We ran our DFT code (r2SCAN) on zinc-doped GaP containing 35 mol% GaAs, with a dopant concentration of 10^16 cm⁻³, grown at 850 °C and anion share 0.45 (remark: in holes, at the solubility limit) and found that its doping limit in cm⁻³ (log10) is 20.29.
When GaAs (dopant: Be, doping density: 10^20.1/cm³, growth: 900 °C at anion share 0.56) is calculated with VASP (PBEsol with hybrid band edges) (remark: in holes, at the solubility limit), the doping limit in cm⁻³ (log10) is 20.16.
We ran HSE06 defect energies in mass action on hexagonal 4H-SiC with Al at a doping level of 10^20.4 cm⁻³ (growth conditions: 2200 °C, anion share 1) (remark: in holes, at the solubility limit) and found that its doping limit in cm⁻³ (log10) is 19.38.
When GaP incorporating 30% GaAs and 10^18.7 zinc atoms per cm³, grown at 1000 °C with anion share 0.8 under a hydrogen pressure of 10^−1 bar and subsequently heat-treated at 550 °C is calculated with our DFT code (r2SCAN) (remark: in holes, at the solubility limit), the doping limit in cm⁻³ (log10) is 20.26.
When zinc-doped GaAs containing 25 mol% GaP, with a dopant concentration of 10^20.7 cm⁻³, grown at 1000 °C and anion share 0 is calculated with VASP (PBEsol) (remark: in holes, at the solubility limit), the doping limit in cm⁻³ (log10) is 20.13.
We ran HSE (25% exact exchange in Si, 33% in Ge) defect energies with mass action on a crystal of germanium grown at 900 °C with gallium impurities at a density of 10^19.9 cm⁻³ (remark: in holes, at the solubility limit) and found that its doping limit in cm⁻³ (log10) is 20.72.
When GaSb with 45% GaAs, doped with 10^20 cm⁻³ Zn, grown at 700 °C with anion share 0.5 and 10^−1 bar of hydrogen, annealed at 450 °C is calculated with our DFT code (r2SCAN) (remark: in holes, at the solubility limit), the doping limit in cm⁻³ (log10) is 20.66.
When SnS (dopant: Na, doping density: 10^18.4/cm³, growth: 375 °C at anion share 1) is calculated with VASP (PBEsol) (remark: in holes, at the solubility limit), the doping limit in cm⁻³ (log10) is 20.26.